formula	case	method	remark	result
amorphous oxide of In and Ga in the atomic ratio 1:2	O atom (bonded to 3 In and 1 Ga; 3.68 Å from the defect) at an O vacancy (charge 0; the missing O was bonded to 3 In and 1 Ga; nearest metals In at 1.7 Å, Ga at 2.1 Å, In at 2.3 Å, In at 2.4 Å and Ga at 3.0 Å)	HSE06 on r²SCAN geometries	such values missed their lab check; a learned potential made the glass	C_Q (e²qQ/h) of ¹⁷O 1.57 MHz
a-In–Ga–Zn–O with cation ratio In:Ga:Zn = 2:1:3	O atom (bonded to 2 In, 1 Ga and 1 Zn; 3.93 Å from the defect) at interstitial H (charge -1; as a hydroxyl; nearest metals Ga at 2.3 Å, In at 2.7 Å, Zn at 2.7 Å, In at 2.9 Å and In at 3.0 Å)	r²SCAN	such values missed their lab check; a learned potential made the glass; the structure isn't a minimum in HSE06; it may ionize in a larger cell; metals trap two of the electrons, and in HSE06 such forms are almost never as stable as charge +1	C_Q (e²qQ/h) of ¹⁷O -2.06 MHz; quadrupole asymmetry parameter η 0.89